1. ScCr2Al4 in I4/mmm: DFT (r2SCAN) magnitude of the Cr quadrupole coupling constant 10.5 MHz, max. NQR freq. (Cr) 5.23 MHz, V_zz at the Al nucleus -1.15 ×10²¹ V/m², aluminum electric field gradient (EFG) asymmetry parameter 0.14, magnitude of the Al quadrupole coupling constant 4.09 MHz, max. NQR freq. (Al) 1.22 MHz
2. Ag2Au8Al in C2/m: DFT (r2SCAN) real part of the dielectric function at 633 nm -15, ε″(633 nm) 4.8
3. MgTiN2 in Pnma: DFT (r2SCAN) average Bader charge of Mg 1.71 e, average Bader charge of Ti 2.05 e, average Bader charge of N -1.88 e
4. Ra3CdNb2O9 in P-3m1: r2SCAN shifted to the HSE06 gap refractive index perpendicular to the c axis at 589 nm 2.18, index of refraction for c-polarized light (589 nm) 2.16
5. YMg2Pd4Zn in R-3m: DFT (r2SCAN) single-crystal elastic constant C11 154 GPa, single-crystal elastic constant C12 92.7 GPa, single-crystal elastic constant C13 76.8 GPa, single-crystal elastic constant C33 121 GPa, single-crystal elastic constant C44 16.2 GPa, single-crystal elastic constant C14 -17.4 GPa
6. RbTlBe2F6 in Imma: hybrid DFT (HSE06) calculated bandgap energy 5.5 eV
7. chalcopyrite AgGaSe2 in I-42d: r2SCAN+rVV10 bulk elastic modulus 60 GPa [measured: bulk modulus = 65 GPa (chalcopyrite)]
8. CaRu4As12 in Im-3: hybrid DFT (HSE06) calculated bandgap energy 0.0 eV
9. CrFe4Rh5 in P4/mmm: DFT (r2SCAN) plasma frequency 3.67 eV, rms band velocity at the Fermi level 3.24 ×10⁵ m/s, electrical resistivity times electron MFP 15.0 ×10⁻¹⁶ Ω m², lowest plasma frequency ω_p 3.07 eV, largest intraband plasma frequency 3.94 eV, ρ_0λ along the best axis 12.2 ×10⁻¹⁶ Ω m²
10. C7H7AgO3S in P2_1/c: r2SCAN+rVV10 shortest H–C bond length 1.08 Å, shortest C–C bond length 1.39 Å, shortest O–S bond length 1.46 Å, shortest Ag–O bond length 2.35 Å
11. Bi2CdGeO6 in Pbcn: DFT (r2SCAN) shortest Ge–O bond length 1.75 Å, shortest Bi–O bond length 2.15 Å, shortest Cd–O bond length 2.22 Å
12. BaSr2Ga2Sn2 in Immm: DFT (r2SCAN) ⟨V_Bader⟩(Ba) 29.5 Å³, ⟨V_Bader⟩(Sr) 23.0 Å³, ⟨V_Bader⟩(Ga) 27.8 Å³, ⟨V_Bader⟩(Sn) 47.4 Å³
13. PdBi3 in Im-3: r2SCAN+rVV10 modulus of rigidity 21.7 GPa, Young's modulus of elasticity 58.9 GPa, ν 0.36, density 10.3 g cm⁻³, bulk modulus 69.0 GPa, universal anisotropy factor A_U 0.51
14. CuInPoSe in I2_12_12_1: r2SCAN+rVV10 ⟨V_Bader⟩(Cu) 17.0 Å³, ⟨V_Bader⟩(In) 24.4 Å³, ⟨V_Bader⟩(Po) 40.3 Å³, ⟨V_Bader⟩(Se) 31.6 Å³
15. MnPd4Cu2Te in R-3m: DFT (r2SCAN) ⟨V_Bader⟩(Mn) 11.0 Å³, ⟨V_Bader⟩(Pd) 16.8 Å³, ⟨V_Bader⟩(Cu) 12.1 Å³, ⟨V_Bader⟩(Te) 19.6 Å³
16. PdSeS in C2/m: DFT (r2SCAN) imaginary dielectric function ε_2 (interband only) at 0.5 eV 0.35, imaginary dielectric function ε_2 (interband only) at 0.75 eV 0.92, imaginary dielectric function ε_2 (interband only) at 1 eV 7.3, imaginary dielectric function ε_2 (interband only) at 1.25 eV 16, imaginary dielectric function ε_2 (interband only) at 1.5 eV 18, imaginary dielectric function ε_2 (interband only) at 2 eV 16
17. EuZnCl4 in I4_1/a: r2SCAN+rVV10 effective mass of electrons in the (001) plane 0.43 m_e, m_e* along c 0.61 m_e
18. TlScSnS3 in Cmcm: r2SCAN+rVV10 calculated spin-orbit-corrected direct band-gap energy 1.30 eV
19. MgRhAsO6 in P-31c: DFT (r2SCAN) bulk elastic modulus 145 GPa
20. Na3Ce2ThSe6 in C2/m: r2SCAN+rVV10 density of states at the Fermi level with spin-orbit coupling 0.53 per eV per atom
21. LiAc6Si2S14 in P3: hybrid DFT (HSE06) largest unsigned sphere-projected magnetic moment among sulfur sites 0.14 μ_B
22. BaLaCuTe3 in Cmcm: r2SCAN+rVV10 DOS effective mass m_d* of the conduction band 0.62 m_e, effective density of states at the conduction band edge at room temperature 1.2e+19 cm^-3, splitting between the lowest and second-lowest conduction bands 0.34 eV, hole effective mass 0.77 m_e, effective hole mass for density of states calculations 0.86 m_e, valence band effective density of states N_v at room temperature 2e+19 cm^-3
23. CeRhPb in P-62m: DFT (r2SCAN) magnetic moment per atom 0.0 μB/atom
24. KCrP2O5S2 in C2: DFT (r2SCAN) electron effective mass 1.70 m_e
25. Ba3Tl4Sb4 in Immm: r2SCAN+rVV10 centre of gravity of the occupied Sb 5s states with respect to the Fermi energy -8.69 eV, Sb 5p PDOS per atom integrated over occupied states 3.9, centre of gravity of the occupied Sb 5p states with respect to the Fermi energy -1.95 eV
26. Sc8PdAu2 in C2/m: DFT (r2SCAN) Sc 3d PDOS per atom integrated over occupied states 1.9, centre of gravity of the occupied Sc 3d states with respect to the Fermi energy -1.46 eV, Pd 4d PDOS per atom integrated over occupied states 9.2, centre of gravity of the occupied Pd 4d states with respect to the Fermi energy -3.92 eV, Au 5d PDOS per atom integrated over occupied states 9.5, centre of gravity of the occupied Au 5d states with respect to the Fermi energy -5.43 eV
27. Na3Sb(BO3)(PO4) in P2_1/m: DFT (r2SCAN) volume per atom 13 Å3/atom
28. C5H10ClNO in P2_12_12_1: r2SCAN+rVV10 energy above the ground-state hull 140 meV atom⁻¹, atomisation energy per atom 4.28 eV/atom, density 1.38 g cm⁻³
29. ordered Ba0.5Sr0.5Au2 in Immm: DFT (r2SCAN) real part of the dielectric function at 633 nm -0.05, ε″(633 nm) 14
30. C4H10ClNO in P-1: r2SCAN+rVV10 single-crystal elastic constant C24 1.2 GPa, single-crystal elastic constant C25 -2.2 GPa, single-crystal elastic constant C26 3.5 GPa, single-crystal elastic constant C34 1.0 GPa, single-crystal elastic constant C35 -6.1 GPa, single-crystal elastic constant C36 1.4 GPa
31. Mg2SbN in P63/mmc: DFT (r2SCAN) imaginary dielectric function ε_2 (interband only) at 3 eV 5.3, imaginary dielectric function ε_2 (interband only) at 5 eV 8.7
32. V5Cr4Ga in P4/mmm: DFT (r2SCAN) modulus of rigidity 59.4 GPa, Young's modulus of elasticity 154 GPa, ν 0.29, density 6.78 g cm⁻³, bulk modulus 124 GPa, universal anisotropy factor A_U 0.73